First-principles data

| Crystal | Symmetry | Case | Functional | Remark | Result |
|---|---|---|---|---|---|
| SrAg2GaGe | I4mm | (100) surface, 9.0 Å film | r2SCAN meta-GGA | - | near-Fermi-level density of states (DOS, window half-width ≈ 0.2 eV) 0.338 states/eV per atom |
| AgBi₆Pt | R3̄, no. 148 | cadmium replacing silver, 1/4 substitution | HSE06 hybrid DFT | doubtful | near-Fermi-level density of states (DOS, window half-width ≈ 0.4 eV) 0.399 states/eV per atom |
| Cu₂Sb₂Se₅ | C2/m, no. 12 | 2D form, number of layers: 1 | r2SCAN+D3(BJ) | - | calculated electronic band gap 0.00 eV |
| Ag₂Au₄Pd₅ | P1̄, no. 2 | copper replacing silver, 1/6 substitution | HSE06 hybrid DFT | doubtful: it includes the strain energy of another functional's geometry | ΔE_sub -0.02 eV |
| MoN₆Ta₂W₃ | Cm, no. 8 | neutral tungsten-on-tantalum antisite defect (site 2 of 2), 36 atoms per supercell, pure elements as reference | MS0 | doubtful: it includes the strain energy of another functional's geometry | formation energy E_f 2.20 eV |
| AgCu₆Ni | Pm, no. 6 | neutral interstitial boron, periodic cell with 32 atoms | r2SCAN+rVV10 | - | near-Fermi-level density of states (DOS, window half-width ≈ 0.4 eV) 0.359 states/eV per atom |
| Al₂Hf₆Pt | P6̄2m, no. 189 | neutral hafnium vacancy defect (12-fold site), 27 atoms per supercell, pure elements as reference | r2SCAN meta-GGA | - | formation energy E_f 3.09 eV |
| Sc5ZrIn4 | P4/mmm | (110) surface, 9.3 Å film | DFT (PBEsol) | - | work function 3.73 eV |
| C₂N₃Nb₃Ta₂ | P3m1, no. 156 | - | HSE06 hybrid DFT | - | near-Fermi-level density of states (DOS, window half-width ≈ 0.4 eV) 0.352 states/eV per atom |
| LaPdCuSn2 | P21/m | (010) surface, 8.9 Å film | DFT (PBEsol) | - | work function 4.07 eV |
| Ca3GeN | Pm-3m | Pb substituting for Ge, 1 in 8 | HSE06 hybrid DFT | - | ΔE_sub -0.32 eV |
| Cd₃S₂Se₂Te₂Zn₃ | Cm, no. 8 | - | PET-OMat-S (machine-learned potential) | - | B_0 47 GPa |
| ZrTi3V2Si6 | Pm | - | HSE06 hybrid DFT | - | near-Fermi-level density of states (DOS, window half-width ≈ 0.4 eV) 0.476 states/eV per atom |
| Mo₂V(010) surface | Cmcm, no. 63 | slab thickness = 6.5 Å | r2SCAN meta-GGA | doubtful: the k-mesh, or the interpolation on it, may be too coarse | near-Fermi-level density of states (DOS, window half-width ≈ 0.2 eV) 1.073 states/eV per atom |
| Se₈Sn₃Zr | P2/m, no. 10 | aluminum replacing tin (site 1 of 2), 1/9 substitution | r2SCAN+D3(BJ) | - | ΔE_sub -0.37 eV |
| BiMgPt₆ | P4/mmm, no. 123 | - | DFT (PBEsol) | - | near-Fermi-level density of states (DOS, window half-width ≈ 0.4 eV) 0.522 states/eV per atom |
| AlCu₃Sc₂ | P6₃/mmc, no. 194 | neutral aluminum-on-scandium antisite defect, 36 atoms per supercell, pure elements as reference | HSE06 hybrid DFT | doubtful: it includes the strain energy of another functional's geometry | formation energy E_f 0.04 eV |
| CaSi2O5 | P-1 | V substituting for Si (site 5 of 5), 1 in 8 | PBEsol+DMFT | - | largest screened d-shell local moment in the paramagnetic phase 1.050 μ_B; instantaneous d-shell moment (maximum over sites) 1.601 μ_B |
| Al₉Cu₄Ni₂ | P3̄m1, no. 164 | neutral nickel self-interstitial, 45 atoms per supercell, pure elements as reference | MACE-MPA-0 (machine-learned potential) | - | formation energy E_f -0.92 eV |
| InS₆Sb₃ | P2₁/m, no. 11 | - | rVV10 | - | mean interlayer d-spacing 11.06 Å |
| Fe₅Ni₄Pt₄ | P1̄, no. 2 | gallium replacing iron (next to 4 Fe, 3 Ni and 5 Pt), 1/10 substitution | HSE12s | - | near-Fermi-level density of states (DOS, window half-width ≈ 0.4 eV) 0.275 states/eV per atom; DOS spin polarization near E_F -20.28 %; total spin magnetic moment of the cell 40.64 μ_B; largest local magnetic moment (spin contribution) 3.648 μ_B |
| Sn₄Ti₆Zr | C2/m, no. 12 | - | r2SCAN+SOC | - | near-Fermi-level density of states (DOS, window half-width ≈ 0.4 eV) 0.975 states/eV per atom |
| InLa₃O₆ | Cmc2₁, no. 36 | arsenic replacing oxygen (site 4 of 4), 1/24 substitution | r2SCAN+D3(BJ)-ATM | - | total spin magnetic moment of the cell 1 μ_B; largest local magnetic moment (spin contribution) 0.455 μ_B |
| CoAlCl6 | - | neutral Co vacancy in a sheet, 32-atom cell | DFT (PBEsol) | - | work function 7.20 eV |